Q: What does PBEsol give for PtCo3GeSi3 [R3] (at 7.5 GPa)?
A: The lattice constant a is 6.323 Å, the lattice constant c is 7.924 Å, the density is 9.602 g/cm³, the mean distance to the nearest neighbour is 2.347 Å and the mean distance from the Pt site to its 13 nearest neighbours is 2.605 Å.

Task: estimate the PBE+U result for Li4Cu2Fe2O7 [C2/c].
Answer: lattice constant a 10.16 Å, lattice constant b 5.890 Å, lattice constant c 9.929 Å and β of the conventional cell 101.0 °

Task: estimate the r2SCAN+D3(BJ) result for monoclinic TaPtS₄ [P2/m, monoclinic] (pressurized to 2 GPa).
Answer: lattice constant a 5.463 Å, lattice constant b 3.489 Å, lattice constant c 5.963 Å, density 7.367 g/cm³, mean distance to the nearest neighbour 2.415 Å and shortest distance from Ta to its first shell of neighbours 2.423 Å

When unstrained NiFe (tetrataenite, P4/mmm) is measured, the density is 8.28 g/cm³.
Q: What does PBEsol give for NiFe [Fmmm] (-1% uniaxial strain along [100])?
A: The lattice constant a is 4.869 Å, the lattice constant b is 7.086 Å, the lattice constant c is 9.983 Å, the density is 8.835 g/cm³, the mean distance to the nearest neighbour is 2.435 Å and the shortest distance from Fe to its first shell of neighbours is 2.434 Å.

Task: estimate the PBEsol result for monoclinic Hf₂ZrTiO₈ [P2, monoclinic].
Answer: lattice constant a 5.550 Å, lattice constant b 5.556 Å, lattice constant c 5.856 Å, density 6.508 g/cm³, mean distance to the nearest neighbour 2.000 Å and β of the conventional cell 118.1 °

Q: What does PBEsol give for Cu2ZrWO6 [R-3]?
A: The lattice constant a is 5.198 Å, the lattice constant c is 14.29 Å, the density is 7.423 g/cm³ and the mean distance to the nearest neighbour is 1.960 Å.

Task: estimate the PBEsol result for tetragonal Pb₂HfTiO₆ [P4/mmm, tetragonal] (pressurized to 4.5 GPa).
Answer: lattice constant a 4.004 Å, lattice constant c 7.925 Å, density 9.632 g/cm³, mean distance to the nearest neighbour 2.122 Å, shortest distance from Pb to its first shell of neighbours 2.754 Å and longest distance from Pb to its first shell of neighbours 2.880 Å

Q: What does PBEsol give for GdAgOSe [I41md]?
A: The lattice constant a is 5.330 Å, the lattice constant c is 10.69 Å, the density is 7.878 g/cm³ and the mean distance to the nearest neighbour is 2.346 Å.

Q: What does PBE give for Ti2Rh3Co3 [P-4m2] (+1.5% biaxial strain in the (001) plane)?
A: The lattice constant a is 3.774 Å, the lattice constant c is 7.356 Å, the density is 9.212 g/cm³, the mean distance to the nearest neighbour is 2.609 Å, the shortest distance from Ti to its first shell of neighbours is 2.588 Å and the longest distance from Ti to its first shell of neighbours is 2.683 Å.

Q: What does PBEsol give for Ca2RuO4 [Cmce]?
A: The lattice constant a is 12.45 Å, the lattice constant b is 5.235 Å, the lattice constant c is 5.238 Å, the density is 4.771 g/cm³ and the mean distance to the nearest neighbour is 2.053 Å.

Task: estimate the PBE result for orthorhombic W₃GeSi₅ [Imm2, orthorhombic].
Answer: lattice constant a 3.249 Å, lattice constant b 9.758 Å, lattice constant c 7.931 Å, density 10.10 g/cm³ and mean distance to the nearest neighbour 2.604 Å

Task: estimate the r2SCAN result for monoclinic Ni₃In₂Sb₂ [C2/m, monoclinic] ((001) biaxial strain, ε = -1.5%).
Answer: lattice constant a 12.18 Å, lattice constant b 4.042 Å, lattice constant c 5.156 Å, density 8.681 g/cm³, mean distance to the nearest neighbour 2.535 Å and shortest distance from Ni to its first shell of neighbours 2.468 Å